## (0001) facet of hexagonal La2O3 bearing 10.0 hydroxyl (OH) groups per square nanometer, reaction [C4H9S]* + Hf(NMe2)4 → NMe2* + [C4H9S]Hf(NMe2)3 (Hf(NMe2)4 = tetrakis(dimethylamido)hafnium) at a full inhibitor layer of butanethiol (bound by BuSH + OH* → C4H9S* + H2O; 5.8 per nm²), surface cell area 1.20 nm², p = 10 Pa
transition-state theory on optB88-vdW//r2SCAN+rVV10 results
remark: not checked against measurements; from a constrained structure, not a true saddle; the final products' energy is unknown; the slab has a lower form; the surface has many forms, and lower ones may exist; with estimated vibrations
log10 of the net rate per site in s⁻¹ at 150 °C, ignoring competing reactions: -117.4
log10 of the net rate per site in s⁻¹ at 250 °C, ignoring competing reactions: -96.5
log10 of the net rate per site in s⁻¹ at 350 °C, ignoring competing reactions: -82.3

## amorphous HfO2 with 6.7×10¹⁴ OH/cm², reaction O-H* + Hf(NMe2)4 → O-Hf(NMe2)3* + HNMe2 (Hf(NMe2)4 = tetrakis(dimethylamido)hafnium) at a full inhibitor layer of pinacolborane (bound by HBpin + H* → BC6H12O2* + H2; 3.3 per nm²), less one molecule per cell,, surface cell area 1.19 nm², p = 10 Pa
transition-state theory on optB88-vdW//r2SCAN+rVV10 results
remark: not checked against measurements; a surface atom is drawn up, over an unknown barrier; an unconfirmed saddle; one patch of a glass that a learned potential made; the separated products may be too high; with estimated vibrations
log10 of the net rate per site in s⁻¹ at 150 °C, ignoring competing reactions: -24.2
log10 of the net rate per site in s⁻¹ at 250 °C, ignoring competing reactions: -20.6
log10 of the net rate per site in s⁻¹ at 350 °C, ignoring competing reactions: -18.1

## clean molybdenum (110) surface, reaction Mo(CO)6 → Mo(CO)5* + CO* at a full inhibitor layer of pyridine (bound by pyridine → C5H4N* + ½ H2; 4.6 per nm²), less one molecule per cell,, surface cell area 1.54 nm², p = 10 Pa
transition-state theory on optB88-vdW//r2SCAN+rVV10 results
remark: not checked against measurements; from a constrained structure, not a true saddle; the rate leaves out the wait in a deeper state, so may be far too fast; the top may be a constrained point on the way into the layer; with estimated vibrations
log10 of the net rate per site in s⁻¹ at 150 °C, ignoring competing reactions: 0.5
log10 of the net rate per site in s⁻¹ at 250 °C, ignoring competing reactions: -0.3
log10 of the net rate per site in s⁻¹ at 350 °C, ignoring competing reactions: -0.7

## clean tungsten (110) surface, reaction Mo(cht)(CO)3 → C10H7MoO3* + H* (by C-H scission; Mo(cht)(CO)3 = tricarbonyl(cycloheptatriene)molybdenum) at a full inhibitor layer of butanal (bound by butanal → C4H7O* + ½ H2; 4.0 per nm²), less one molecule per cell,, surface cell area 1.48 nm², p = 10 Pa
transition-state theory on optB88-vdW//r2SCAN+rVV10 results
remark: not checked against measurements; assumes that the H is carried off; no path to this product was searched; the inhibitors move aside, over an unknown barrier; with estimated vibrations
log10 of the net rate per site in s⁻¹ at 150 °C, ignoring competing reactions: -16.6
log10 of the net rate per site in s⁻¹ at 250 °C, ignoring competing reactions: -11.0
log10 of the net rate per site in s⁻¹ at 350 °C, ignoring competing reactions: -7.1